Simulation summary

Formula  Space group  System  Method  Remark  Result
MoNiRh  P6₃/mmc  -  GGA-PBEsol  -  lowest q = 0 optical phonon frequency ν_opt (minus sign if imaginary) -55.57 cm⁻¹
LuP₂Ta  P6₃/mmc  -  HSE  -  bulk elastic modulus 145 GPa
BaPt2Zn4  I4/mmm  -  MACE-MPA-0 (machine-learned potential)  -  atomic volume 18.3 Å3/atom
Ti2FeIr2PdAl2  P-4m2  -2% biaxial strain in the (001) plane  HSE12s  -  density of states within about 0.2 eV of the Fermi energy 0.305 states/eV per atom; spin polarization ratio near the Fermi energy 17.07 %; maximum local spin moment 2.958 μB
RuO2  P42/mnm  -  rMS-RPBEl  -  density of states within about 0.2 eV of the Fermi energy 0.505 states/eV per atom
NiAg2  I4/mmm  -  BEEF-vdW  doubtful: the average over energy may be far from the value at the Fermi level itself, and can even change the other way  density of states within about 0.2 eV of the Fermi energy 0.802 states/eV per atom; Fermi-surface average of vF 3.828 10⁵ m/s
Ga₃GeIr₄  P4/mmm  -  r²SCAN  -  atomic volume 14.0 Å3/atom
Ge₄Pb₇Si  P3m1  lattice parameters set to Sn₇Ge₄Si values  HSE  -  calculated band gap 0.00 eV
As₄MgSn₂Zn  I-4  -  GGA-PBEsol  without LO-TO splitting  highest optical phonon frequency at Γ 302 cm⁻¹
Ge₃N₈SiSn₂  R3m  +0.75% [0001] uniaxial strain  r²SCAN  -  lowest q = 0 optical phonon frequency ν_opt (minus sign if imaginary) 120.3 cm⁻¹; lattice thermal conductivity (κxx + κyy + κzz)/3 at room temperature 12.21 W/(m K); κ_lat ⊥ c at room temperature 12.57 W/(m K); lattice thermal conductivity in the c direction at room temperature 11.49 W/(m K); directionally averaged lattice thermal conductivity at room temperature without isotope scattering 12.49 W/(m K)
Nb₆NiPt  Pm-3  -  HSE  -  atomic volume 16.6 Å3/atom
CdSn4S5  R-3m  -  GGA-PBEsol  -  formation energy from the elements -0.48 eV atom⁻¹
BiHf₂NaO₆  Imm2  -  r²SCAN  without LO-TO splitting  highest optical phonon frequency at Γ 798 cm⁻¹
AlCuInLiS₂Te₂  P1  -  GGA-PBEsol  doubtful  mean electronic dielectric constant ε∞ 8.083; long-wavelength index of refraction (isotropic average) 2.843
Cu₃S₂  R32  -  MACE-MPA-0 (machine-learned potential)  without LO-TO splitting  highest optical phonon frequency at Γ 278 cm⁻¹
Mo2WB6  R-3m  -  PET-MAD-S 1.6 (machine-learned potential)  -  polycrystalline shear modulus in the Voigt-Reuss-Hill approximation 93.45 GPa; isotropic Young's modulus in the Voigt–Reuss–Hill (VRH) scheme 239.4 GPa; polycrystalline Poisson's ratio ν (Hill average) 0.281; polycrystalline longitudinal sound velocity 5.768 km s⁻¹; transverse sound velocity vt of the polycrystalline aggregate 3.184 km s⁻¹; Debye temperature from elastic constants 511.3 K
CuW₄  I4/mmm  -  HSE  doubtful: it includes the strain energy of another functional's geometry  formation energy from the elements 0.34 eV atom⁻¹
Cu3TaS3Te  R3m  +3.38% shear strain between [0001] and [1-100]  PET-MAD-S 1.6 (machine-learned potential)  -  E(ε) − E(0) 2.434 meV/atom; σ_shear 1.055 GPa
AgAuMgTi  F-43m  -  r²SCAN  -  lattice parameter a 6.497 Å; volumetric mass density 9.129 g/cm3; mean NN distance 2.813 Å
GaSScSe₂TeZn  P1  -  r²SCAN  -  volumetric mass density 4.306 g/cm3; mean NN distance 2.408 Å; lattice parameter a 5.883 Å; b 5.979 Å; c-axis lattice parameter 6.784 Å; average distance between Se and its 3 nearest neighbours 2.492 Å
Al₂As₃In₃P₂  Cm  -  HSE  -  hole conductivity effective mass (directional harmonic mean) 0.205 m_e
AgCo₃NbNi  R3m  -  MS0  -  total magnetic moment per atom 0.54 μ_B/atom
Y2AlInCl8  P-1  -  rVV10  -  atomic volume 28.3 Å3/atom
CaO₆Pb₂W  C2/m  -  HSE  -  average distance between Ca and its 5 nearest neighbours 2.335 Å; average distance between Pb and its 5 nearest neighbours 2.558 Å